Mg3Te2Se (Cc) by r2SCAN meta-GGA => shear modulus μ 15 GPa, Young modulus 40 GPa
monoclinic Bi2(TeO3)3 (P21/c) by r2SCAN meta-GGA => self-trapped hole (STH) level above E_v 1.74 eV, E_ST (hole) 0.39 eV
orthorhombic Cd3Te2S (Fdd2) by G0W0 with spin-orbit coupling => calculated energy band gap 1.56 eV
β-bismuth trifluoride by r2SCAN meta-GGA => volumetric mass density 7.94 g cm⁻³, formation energy with respect to competing phases -314 meV per atom, atomisation energy per atom 3.84 eV per atom; vs experimental value: BiF3 (cubic, Fm-3m): density = 8.3 g/cm³ (298 K); BiF3 (phase not stated): cohesive energy = 3.47 eV per atom (heats of formation)
rhombohedral RbPdCd3 (R-3m), (11-26)-oriented surface by r²SCAN+rVV10 => work function 3.03 eV
SrCuO2(O2) (P-1) by r²SCAN+U+rVV10 => volumetric mass density 4.59 g cm⁻³, formation energy with respect to competing phases 72 meV per atom
rhombohedral In3AlO6 (R-3) by r2SCAN meta-GGA => volumetric mass density 6.56 g cm⁻³, formation energy with respect to competing phases 25 meV per atom, atomisation energy per atom 4.97 eV per atom
tetragonal Cu2InBSe4 (I-4) by the study of doping limits (r²SCAN, against HSE06's band edges) => n-type doping limit below the CBM 1.04 eV, p-type pinning level E_pin − E_VBM -0.27 eV, lower of the n-type and p-type doping limits -0.27 eV
C16 Zr2Ni, (332)-oriented surface, no spin by r²SCAN+rVV10 => work function 3.91 eV
CaSb4Te7 (P-3m1) by vdW-DF3-opt2 => volumetric mass density 6.04 g cm⁻³, formation energy with respect to competing phases 21 meV per atom
Hf24InSi15 (Imm2) by r2SCAN meta-GGA => enthalpy of formation -0.79 eV per atom
tetragonal Sr5Ag2O8 (I4/mmm) by r2SCAN meta-GGA => magnetic moment 0.00 μB per atom